Simulation summary

[scalar-relativistic r²SCAN] carbon–sulfur neutral-atom pair in isolation, screened-to-unscreened ratio of the internuclear potential, for the lowest state found (remark: not checked against measurements): screening function of the repulsive pair potential at 0.07 Å = 0.625, screening function of the repulsive pair potential at 0.1 Å = 0.529, screening function of the repulsive pair potential at 0.125 Å = 0.465, screening function of the repulsive pair potential at 0.2 Å = 0.335, screening function of the repulsive pair potential at 0.25 Å = 0.273, screening function of the repulsive pair potential at 0.3 Å = 0.221
[scalar-relativistic r²SCAN] an isolated pair of neutral Sc and Nb atoms, lowest electronic state found, the interaction energy over the bare nuclei's repulsion (remark: not checked against measurements): screening function of the repulsive pair potential at 0.25 Å = 0.183, screening function of the repulsive pair potential at 0.3 Å = 0.145, screening function of the repulsive pair potential at 0.35 Å = 0.116, screening function of the repulsive pair potential at 0.4 Å = 0.0917, screening function of the repulsive pair potential at 0.45 Å = 0.0738, screening function of the repulsive pair potential at 0.5 Å = 0.0604
[scalar-relativistic r²SCAN] copper–krypton neutral-atom pair in isolation, screened-to-unscreened ratio of the internuclear potential, for the lowest state found (remark: not checked against measurements): screening function of the repulsive pair potential at 1.2 Å = 0.00351, screening function of the repulsive pair potential at 1.3 Å = 0.00244, screening function of the repulsive pair potential at 1.4 Å = 0.00168, screening function of the repulsive pair potential at 1.5 Å = 0.00114, screening function of the repulsive pair potential at 1.6 Å = 0.000764, screening function of the repulsive pair potential at 1.8 Å = 0.000329
[scalar-relativistic r²SCAN] an isolated pair of neutral V and Co atoms, lowest electronic state found, the interaction energy over the bare nuclei's repulsion (remark: not checked against measurements): screening function of the repulsive pair potential at 0.2 Å = 0.255, screening function of the repulsive pair potential at 0.25 Å = 0.194, screening function of the repulsive pair potential at 0.3 Å = 0.149, screening function of the repulsive pair potential at 0.35 Å = 0.117, screening function of the repulsive pair potential at 0.4 Å = 0.0946, screening function of the repulsive pair potential at 0.45 Å = 0.0772